amorphous Ga-Zn oxide (Ga:Zn = 5:1), O atom (bonded to 2 Ga and 1 Zn; 2.58 Å from the defect) at an O vacancy holding two H (charge 0; as two H on metals; the missing O was bonded to 3 Ga; nearest metals Ga at 1.7 Å, Ga at 1.9 Å, Ga at 2.1 Å, Zn at 2.9 Å and Ga at 3.0 Å) by LAK on r2SCAN geometries (remark: such values missed their lab check; a learned potential made the glass) => C_Q(¹⁷O) 4.28 MHz
amorphous In-Ga-Zn oxide (In:Ga:Zn = 1:4:1), O atom (bonded to 2 Ga and 1 Zn; 3.91 Å from the defect) at interstitial H (charge +1; as a hydroxyl; nearest metals Ga at 2.3 Å, Ga at 2.4 Å, Ga at 2.7 Å, Ga at 3.0 Å and Ga at 3.0 Å) by HSE06 on r2SCAN geometries (remark: such values missed their lab check; a learned potential made the glass) => C_Q(¹⁷O) 4.55 MHz
amorphous Ga-Zn oxide (Ga:Zn = 2:1), O atom (bonded to 3 Ga and 1 Zn; to 2 Ga and 1 Zn without the defect; 3.94 Å from the defect) at an O vacancy (charge +2; the missing O was bonded to 2 Ga and 1 Zn; nearest metals Ga at 1.9 Å, Ga at 2.1 Å, Zn at 2.5 Å, Ga at 3.4 Å and Ga at 3.5 Å) by HSE06 on r2SCAN geometries (remark: such values missed their lab check; a learned potential made the glass) => C_Q(¹⁷O) 4.00 MHz
amorphous gallium zinc oxide with an atomic Ga:Zn ratio of 1:2, O atom (bonded to 2 Ga and 2 Zn; 3.19 Å from the defect) at interstitial H (charge -1; as a hydroxyl; nearest metals Zn at 2.2 Å, Zn at 2.4 Å, Zn at 2.4 Å, Zn at 2.4 Å and Zn at 2.7 Å) by HSE06 on r2SCAN geometries (remark: such values missed their lab check; a learned potential made the glass; metals trap two of the electrons, and in HSE06 such forms are almost never as stable as charge +1; includes a lasting rearrangement of the glass; the sign means little, as η is near 1) => C_Q(¹⁷O) -3.56 MHz
amorphous gallium zinc oxide with an atomic Ga:Zn ratio of 1:1, O atom (bonded to 4 Zn; 2.92 Å from the defect) at interstitial H (charge -1; as a hydroxyl; nearest metals Zn at 2.3 Å, Zn at 2.4 Å, Ga at 2.6 Å, Zn at 2.9 Å and Ga at 2.9 Å) by r2SCAN (remark: such values missed their lab check; a learned potential made the glass; metals trap two of the electrons; includes a lasting rearrangement of the glass) => C_Q(¹⁷O) -1.62 MHz, asymmetry parameter η of the electric field gradient tensor 0.47
Ga₂O₃ (amorphous), O atom (bonded to 3 Ga; 2.87 Å from the defect) at an O vacancy (charge +2; the missing O was bonded to 3 Ga; nearest metals Ga at 1.7 Å, Ga at 2.1 Å, Ga at 2.8 Å, Ga at 3.1 Å and Ga at 3.6 Å) by r2SCAN (remark: such values missed their lab check; a learned potential made the glass; includes a lasting rearrangement of the glass) => C_Q(¹⁷O) 5.42 MHz, asymmetry parameter η of the electric field gradient tensor 0.40
In₂O₃ (amorphous), O atom (bonded to 4 In; 2.61 Å from the defect) at an O vacancy with one H 3.3 Å away (charge -1; as H on metal; the missing O was bonded to 3 In; the metals nearest to the vacant site are In at 1.4 Å, In at 1.9 Å, In at 2.3 Å, In at 3.1 Å and In at 3.8 Å) by HSE06 on r2SCAN geometries (remark: such values missed their lab check; a learned potential made the glass; metals trap two of the electrons, and in HSE06 such forms are almost never as stable as charge +1; the sign means little, as η is near 1) => C_Q(¹⁷O) -2.22 MHz
amorphous In-Ga-Zn oxide (In:Ga:Zn = 10:1:1), O atom (bonded to 2 In and 1 Ga; 2.79 Å from the defect) at interstitial H (charge -1; as H on metal; nearest metals In at 1.7 Å, In at 2.0 Å, In at 3.1 Å, In at 3.5 Å and Ga at 3.7 Å) by r2SCAN (remark: such values missed their lab check; a learned potential made the glass; usually not the lowest form at this charge) => C_Q(¹⁷O) 5.28 MHz, asymmetry parameter η of the electric field gradient tensor 0.87
amorphous indium gallium oxide with an atomic In:Ga ratio of 1:5, O atom (bonded to 3 Ga; to 2 Ga without the defect; 3.96 Å from the defect) at an O vacancy holding one H (charge +1; as H on metal; the missing O was bonded to 3 Ga; nearest metals Ga at 1.8 Å, Ga at 2.0 Å, Ga at 2.1 Å, Ga at 3.1 Å and Ga at 3.6 Å) by r2SCAN (remark: such values missed their lab check; a learned potential made the glass) => C_Q(¹⁷O) 6.17 MHz, asymmetry parameter η of the electric field gradient tensor 0.36
amorphous indium gallium oxide with an atomic In:Ga ratio of 1:2, O atom (bonded to 2 In and 2 Ga; 3.93 Å from the defect) at an O vacancy (charge +2; the missing O was bonded to 1 In and 2 Ga; nearest metals Ga at 2.1 Å, Ga at 2.4 Å, Ga at 2.8 Å, In at 3.2 Å and Ga at 3.4 Å) by HSE06 on r2SCAN geometries (remark: such values missed their lab check; a learned potential made the glass; includes a lasting rearrangement of the glass) => C_Q(¹⁷O) -1.81 MHz
InGaZnO₄ (amorphous, low density, 5.24 g/cm³), O atom (bonded to 2 In and 1 Zn; 3.86 Å from the defect) at an O vacancy (charge +2; the missing O was bonded to 1 In, 1 Ga and 1 Zn; nearest metals Ga at 2.4 Å, In at 2.5 Å, Zn at 2.6 Å, Ga at 2.8 Å and Zn at 3.3 Å) by r2SCAN (remark: such values missed their lab check; a learned potential made the glass) => C_Q(¹⁷O) 5.71 MHz, asymmetry parameter η of the electric field gradient tensor 0.17
amorphous indium zinc oxide with an atomic In:Zn ratio of 2:1, O atom (bonded to 3 In at 2.07 to 2.18 Å), quenched sample no. 6, free of defects by r2SCAN with semicore states (remark: such values missed their lab check; a learned potential made the glass) => C_Q(¹⁷O) 1.67 MHz